crystal; symmetry; case; theory; result
RuTa₈; I4/mmm, tetragonal; -1.5% biaxial strain in the (100) plane; r²SCAN; "density of electronic states g(E) within roughly 0.2 eV on either side of the Fermi level 0.912 states/eV per atom; strain energy E_s 7.581 meV per atom; direction-averaged in-plane stress σ_ip (positive for tension) -4.739 GPa"
BiCoTa₃; P2₁/m, monoclinic; -; r²SCAN; density of electronic states g(E) within roughly 0.2 eV on either side of the Fermi level 0.598 states/eV per atom
2H-TaSe₂; P6₃/mmc, hexagonal; +2.4% uniaxial strain along [1-100], other dimensions held; MS-PBEl; density of electronic states g(E) within roughly 0.2 eV on either side of the Fermi level 0.796 states/eV per atom
PdNiPt₅Si₂; I4̄m2, tetragonal; +1% biaxial strain in the (001) plane, other dimensions held; r²SCAN; "density of electronic states g(E) within roughly 0.2 eV on either side of the Fermi level 0.654 states/eV per atom; strain energy E_s 4.289 meV per atom; direction-averaged in-plane stress σ_ip (positive for tension) 4.133 GPa"
GaNi₂Eu; P6₃/mmc, hexagonal; -; HISS; "density of electronic states g(E) within roughly 0.2 eV on either side of the Fermi level 0.417 states/eV per atom; spin polarization ratio near the Fermi energy 6.75 %; max. atomic spin moment m_s 6.952 μ_B"
PtCo₂FeN; P4/mmm, tetragonal; -; r²SCAN; "density of electronic states g(E) within roughly 0.2 eV on either side of the Fermi level 0.534 states/eV per atom; spin polarization ratio near the Fermi energy -68.78 %; max. atomic spin moment m_s 2.940 μ_B"
Si₇C; Pm, monoclinic; at 7.5 GPa; v2-sregTM; density of electronic states g(E) within roughly 0.2 eV on either side of the Fermi level 0.081 states/eV per atom
Co3Ni; R-3m; -1.5% biaxial strain in the (0001) plane; GGA-PBEsol; "density of electronic states g(E) within roughly 0.2 eV on either side of the Fermi level 1.017 states/eV per atom; avg. Fermi velocity v_F 3.256 10⁵ m/s; spin polarization ratio near the Fermi energy -70.96 %; max. atomic spin moment m_s 1.714 μ_B; strain energy E_s 9.139 meV per atom; direction-averaged in-plane stress σ_ip (positive for tension) -8.718 GPa"
LiAg₄Sc₅; P4/mmm, tetragonal; -; r²SCAN; "density of electronic states g(E) within roughly 0.2 eV on either side of the Fermi level 0.825 states/eV per atom; Hill-averaged shear modulus G_H 27.66 GPa; E_VRH 73.06 GPa; elastic modulus C11 92.82 GPa; elastic modulus C12 61.03 GPa; elastic modulus C13 55.92 GPa"
Ga₄NiCo₂Y; R3̄m, rhombohedral; -; LDA; density of electronic states g(E) within roughly 0.2 eV on either side of the Fermi level 0.576 states/eV per atom
Al₃Co₅; P3m1, trigonal; -; GGA-PBEsol; "density of electronic states g(E) within roughly 0.2 eV on either side of the Fermi level 0.865 states/eV per atom; spin polarization ratio near the Fermi energy -46.19 %; max. atomic spin moment m_s 1.739 μ_B"
Ti3Ru4Zn; R-3m; -; HSE; density of electronic states g(E) within roughly 0.2 eV on either side of the Fermi level 0.438 states/eV per atom